Simulation summary

L12 Zn₃Ti | GGA-PBE | calculated density: 6.72 g/cm3 | signed distance to the hull of all other phases (positive above): -38 meV atom⁻¹ | cohesive energy Ec: 2.35 eV atom⁻¹ | D(EF): 0.82 per eV per atom
Li₂MnFeO₄ (lithium manganese iron oxide) (P2/m, #10) | r²SCAN+U | calculated minimum direct band gap: 1.34 eV
CrTlICl₂ (I4/m, #87) | GGA-PBE | magnetization M: 0.00 μB/atom
SrPtO₃ (strontium platinum oxide) (Cmcm, #63) | vdW-DF3-opt2 | magnetization M: 0.00 μB/atom